formula	symmetry	theory	result
F2OSeTb2	P63/m	r2SCAN	electron effective mass in the ab plane 4.3 m₀; c-axis electron effective mass 1.1 m₀
zirconium rhodium silicide Zr6Rh16Si7	Fm-3m	r2SCAN	interband contribution to ε2 at 3 eV 17; interband contribution to ε2 at 5 eV 7.7
sodium barium lanthanum fluoride NaBa2LaF8	I-4m2	r2SCAN	hole effective mass in the ab plane 6.4 m₀; hole effective mass along the c axis 35 m₀
yttrium osmium bromide Y7OsBr12	R-3	r²SCAN+rVV10	magnetic polarization J 0.019 T; electron spin polarisation at εF -98 %